First-principles data

Within DFT (r2SCAN), arsenic-doped Si3Ge (P-4m2) containing 3.8×10²⁰ cm⁻³ of substitutional As_Ge (3.12% of that sublattice) (ordered alloy phase, periodic dopants in the neutral charge state, undoped r2SCAN lattice vectors, spin-orbit effects omitted) (remark: not checked against measurements; the sampled k-points may miss some valleys) is found to have an E_F − E_C of 0.308 eV.
4H-SiC (P63mc) with P on 2.08% of the C sites (1.0×10²¹ cm⁻³) (periodic array of neutral dopants, site beside 4 Si (hexagonal), at the undoped r2SCAN lattice, site symmetry 3m, no spin-orbit coupling) was studied in LAK on r2SCAN geometries (remark: not checked against measurements; another form is close in energy, and other methods may prefer it), where its Fermi energy above the conduction band edge for jellium doping of the pure host to the same electron density equals 0.326 eV.
sulfur-doped GaAs (F-43m) with a dopant concentration of 6.9×10²⁰ atoms/cm³ (3.12% of the arsenic replaced) (non-SOC calculation, ordered array of neutral impurities, host at its undoped r2SCAN lattice constants) was studied in HSE06 on r2SCAN geometries (remark: not checked against measurements; the sampled k-points may miss some valleys), where its Fermi energy above the conduction band edge for jellium doping of the pure host to the same electron density equals 0.732 eV.
Within DFT (r2SCAN), Si3Ge (P-4m2) with Bi on 2.08% of the Ge sites (2.5×10²⁰ cm⁻³) (ordered alloy, periodic array of neutral dopants, at the undoped r2SCAN lattice, no spin-orbit coupling) (remark: not checked against measurements) is found to have a height of the Fermi level above the conduction band bottom for rigid-band doping of the pure crystal to the same free-electron density of 0.253 eV and a DOS at the Fermi level in the rigid-band approximation (undoped host, same electron density) of 2.5e+21 per eV per cm³.